First-principles data

According to DFT-PBEsol, ordered In₀.₂Al₀.₈P₀.₄As₀.₆ in R3m (under uniaxial strain of +2% in the [0001] direction) has a lattice constant a of 3.992 Å, a lattice constant c of 50.27 Å, a density of 3.659 g/cm³, a mean distance to the nearest neighbour of 2.447 Å, a shortest distance from P to its first shell of neighbours of 2.397 Å and a longest distance from P to its first shell of neighbours of 2.569 Å.
At the DFT-PBEsol level, ordered KTa₀.₅Nb₀.₅O₃ in P4/mmm (biaxially strained by -1% in the (001) plane) shows a strain normal to the (001) plane of 0.378 %.